Computed values

tetragonal SrAuSi₃ (I4mm, tetragonal) / PBE+SOC / density of states within about 0.2 eV of the Fermi level 0.244 states/eV per atom
rhombohedral SnBeTe₂ (R3̄m, rhombohedral), P = 3 GPa / PBEsol / density of states within about 0.2 eV of the Fermi level 0.279 states/eV per atom / mean Fermi velocity 7.241 10⁵ m/s
trigonal CoNiGe (P3m1, trigonal), fixed PdNiGe cell / r2SCAN / density of states within about 0.2 eV of the Fermi level 0.639 states/eV per atom / spin polarisation near the Fermi level -39.72 % / largest spin moment on one atom 1.743 μB
monoclinic MnCoFe₂ (C2/m, monoclinic), sheared by +3.38% between the [100] and [010] axes / r2SCAN / density of states within about 0.2 eV of the Fermi level 0.914 states/eV per atom / mean Fermi velocity 2.689 10⁵ m/s / spin polarisation near the Fermi level -37.29 % / largest spin moment on one atom 3.034 μB
ReSTe, sheet / vdW-DF-cx / density of states within about 0.2 eV of the Fermi level 0.797 states/eV per atom / mean in-plane Young's modulus of the sheet 90.57 N/m
monoclinic TiWGe₂Si₂ (C2, monoclinic) / r2SCAN / density of states within about 0.2 eV of the Fermi level 0.309 states/eV per atom
PdFePt3Ni3 (P-4m2) / PBEsol / density of states within about 0.2 eV of the Fermi level 1.011 states/eV per atom / spin polarisation near the Fermi level -40.03 % / largest spin moment on one atom 3.028 μB
cubic AuZn₃ (Pm3̄m, cubic) / LAK / density of states within about 0.2 eV of the Fermi level 0.221 states/eV per atom / mean Fermi velocity 14.16 10⁵ m/s
TiVGeSi3 (C2), +1.6% uniaxial strain along [001] / PBE / density of states within about 0.2 eV of the Fermi level 0.351 states/eV per atom / energy relative to the unstrained cell 3.456 meV/atom / uniaxial stress, positive in tension 4.928 GPa
rhombohedral NbSTe (R3m, rhombohedral) / LDA / density of states within about 0.2 eV of the Fermi level 1.058 states/eV per atom / mean Fermi velocity 2.089 10⁵ m/s
hexagonal NiFe (P6̄m2, hexagonal) / r2SCAN / density of states within about 0.2 eV of the Fermi level 0.741 states/eV per atom / mean Fermi velocity 3.740 10⁵ m/s / spin polarisation near the Fermi level -64.41 % / largest spin moment on one atom 2.764 μB; vs measured: Fe0.5Ni0.5 (alloy, Fm-3m): ordered moment 2.6 μB (for Fe, neutron diffraction and magnetometry)
cubic AgMgAuSn (F4̄3m, cubic), P = 1.5 GPa / rev-vdW-DF2 / density of states within about 0.2 eV of the Fermi level 0.316 states/eV per atom / mean Fermi velocity 8.917 10⁵ m/s
rock-salt ScS / LDA / density of states within about 0.2 eV of the Fermi level 0.490 states/eV per atom / mean Fermi velocity 7.694 10⁵ m/s / shear modulus (Hill average) 64.25 GPa / Young's modulus (Hill average) 163.4 GPa / elastic constant C11 294.0 GPa / elastic constant C12 32.19 GPa
monoclinic ZrVC₂ (C2/m, monoclinic), +1.6% axial strain along [100] at fixed cross-section / RPBE / density of states within about 0.2 eV of the Fermi level 0.469 states/eV per atom
orthorhombic LaPt₂GeSi (Pmm2, orthorhombic), (100) biaxial strain, ε = +4.5% / r2SCAN / density of states within about 0.2 eV of the Fermi level 0.522 states/eV per atom
Rb4CuPBr3 (P-6m2), at 0.5 GPa / RPBE / density of states within about 0.2 eV of the Fermi level 0.251 states/eV per atom / largest spin moment on one atom 0.000 μB